DFT results

Compound	Case	Method	Remark	Result
bare w-ZnO(10-10)	Hf atom (in Cl3Hf; bonded to 3 Cl, and to 2 O of the surface) of the adsorbed product of the step HfCl4 → HfCl3* + Cl*, adsorbed at an areal density of 0.75/nm²	PBEsol ΔSCF on r2SCAN+rVV10 geometries	not checked against measurements; the product may have lower forms; less sure, as electrons probably drifted into a level that the hole pulls down; less sure for a transition metal in a compound	ΔEB(Hf 4f7/2) relative to Hf bound to 4 Cl in HfCl4(g) -1.69 eV
gas-phase reaction CH3CHCO → CH3CH + CO	-	a collision-limit estimate on r2SCAN-D4//PBE0-D3(BJ) with Lindemann falloff	not checked against measurements; the products need a change of spin	log10(k_max / s⁻¹) at 300 °C in 100 Pa N2, with k_max an upper bound on the rate constant -11.4
amorphous Ga2O3	O atom (neighbours Ga at 1.94 Å (which has 5 O), Ga at 2.01 Å (5 O), Ga at 2.04 Å (6 O), Ga at 2.04 Å (5 O)), defect-free, quenched sample 4, 1 eV broadening, energy scale calibrated to ZnO's measured peak	r2SCAN with half a core hole	not checked against measurements; a learned potential made the glass	O K-edge absorption cross section at the 1st of 2 peaks 1.24 Mb; O K-edge XANES peak height (absolute cross section, 2nd of 2 peaks) 1.71 Mb
amorphous HfO2 with 6.7 OH groups/nm²	Hf atom (in Cl2HHfO; bonded to O and 2 Cl, and to 2 O of the surface) of the adsorbed product of the step O-HfCl3* + H2O → O-HfCl2(OH)* + HCl (earlier: HfCl4 binds at O-H and loses Cl as HCl), adsorbed at an areal density of 0.84/nm²	PBEsol ΔSCF on r2SCAN+rVV10 geometries	its lab check passed, but had no case like this; one small patch, and a learned potential made the glass; the product may have lower forms; less sure for a transition metal in a compound	Hf 4f7/2 CLS relative to the substrate component 0.70 eV
gas-phase dissociation CaMe → Ca + CH3	-	ωB97M-V//ωB97X-D3(BJ)	not checked against measurements	D_0 1.40 eV
In/Nb co-substituted Pca2₁ HfO2 (In on 3.12% of cation sites, Nb on 3.12% of cation sites)	stress-free, one Hf30InNbO64 SQS, homogeneous ferroelectric reversal along the tetragonal-mediated path	r2SCAN+rVV10	not checked against measurements	energy barrier for polarization reversal 79.0 meV per formula unit; ΔE(reversed − initial), same dopant site occupancy -0.7 meV per formula unit; spontaneous polarization Ps (half the switched charge along c) 53.8 μC/cm²
the reaction Sc(N(CH3)2)3* → Sc(CH3NCH2)(N(CH3)2)2* + H* on Al/Sc-terminated Al3Sc(111)	-	optB88-vdW//rev-vdW-DF2	the same calculation in rev-vdW-DF2 missed its lab check	ETS − EIS, with the adsorbed reactant as initial state 0.81 eV; transition-state energy referenced to the vapour-phase reactant -2.12 eV
gas-phase addition reaction of RuO4 with NH3 giving RuO2(NH2O)(OH)	-	ωB97M-V//ωB97X-D3(BJ)	not checked against measurements; part of the path wasn't followed, so the barrier may be higher	H(TS) − H(separated reactants) at 298 K on the singlet (S = 0) surface 76.9 kJ mol⁻¹